Computed values

formula & space group & case & measured & theory & remark & result \\
\hline
As3 Ga4 In1 Sb2 & Imm2 & (010) surface, d_slab = 4.3 Å & - & DFT (PBE) & - & ionization potential 4.59 eV \\
Bi1 In2 & P63/mmc & (10-10) surface, d_slab = 9.5 Å & - & DFT (PBE) & doubtful & density of states within about 0.2 eV of the Fermi level 0.551 states/eV per atom \\
AlInB2N4 & Cm & - & - & DFT-LDA & - & energy of formation -0.86 eV per atom \\
CoPd & P63/mmc & - & Pd0.5Co0.5 (alloy): band gap 0 eV (metallic, no gap) & DFT (PBEsol) & - & calculated band gap 0.00 eV \\
Ge4 Si1 Sn3 & Cm & V(Sn)⁰ defect (site 3 of 3), periodic cell with 32 atoms & - & DFT (r2SCAN) & doubtful & net spin moment of the cell 0.369 μB; largest spin moment on one atom 0.048 μB \\
LiMgN & P42/mmc & (101) surface, 5.8 Å film & - & PET-OMat-S+D3(BJ) (machine-learned potential) & - & surface energy 1.12 J/m² \\
orpiment (arsenic trisulfide) & P21/c & - & formation enthalpy -83 kJ/mol, or -0.172 eV/atom (orpiment, single crystal, 298 K) & r2SCAN+D3(BJ) & - & energy of formation -0.23 eV per atom \\
Ni1 Pd1 Si2 & Pmn21 & (010) surface, d_slab = 21.5 Å & - & optB86b-vdW & - & calculated band gap 0.00 eV \\
Bi1 Br6 Sb1 & R3 & - & - & PET-OMAD-S+D3(BJ) (machine-learned potential) & without LO-TO splitting & top optical phonon 184 cm⁻¹ \\
RbAsO2 & Pbcm & - & - & SCAN & doubtful: it includes the strain energy of another functional's geometry & energy of formation -1.71 eV per atom \\
Cu6 S5 Se1 & P3m1 & - & - & DFT (PBE) & - & density of states within about 0.4 eV of the Fermi level 0.315 states/eV per atom \\
HfTiO4 & Pmc21 & - & - & SevenNet-0 (machine-learned potential) & doubtful & volume 19.0 Å³ per atom \\